Calculated properties

With transition-state theory on optB88-vdW//r²SCAN+rVV10, we obtain for the reaction Hf(NMe2)4 → C8H23HfN4* + H* (by C-H scission; Hf(NMe2)4 = tetrakis(dimethylamido)hafnium) at a full inhibitor layer of 2,2,6,6-tetramethyl-3,5-heptanedione (enol) (bound by Hthd → C11H19O2* + ½ H2; 1.9 per nm²) on clean ruthenium (0001) surface (supercell area 1.57 nm², p_gas = 10 Pa) (remark: not checked against measurements; a product has no bond to the surface, and might desorb; with estimated vibrations) a log10(k_−1/s⁻¹) for the reverse step at 250 °C of 8.4. With transition-state theory on rev-vdW-DF2//r²SCAN+rVV10, we obtain for the reaction Mo(CO)6 → Mo(CO)5* + CO* at a full inhibitor layer of isopropanol (bound by iPrOH → C3H7O* + ½ H2; 3.9 per nm²), less one molecule per cell, on clean molybdenum (110) surface (supercell area 1.54 nm², p_gas = 10 Pa) (remark: not checked against measurements; from a constrained structure, not a true saddle; the inhibitors move aside, over an unknown barrier; with estimated vibrations) a log10(k_−1/s⁻¹) for the reverse step at 250 °C of 11.4 and a log10 of the probability of reaction per gas-surface collision at 250 °C of 0.0.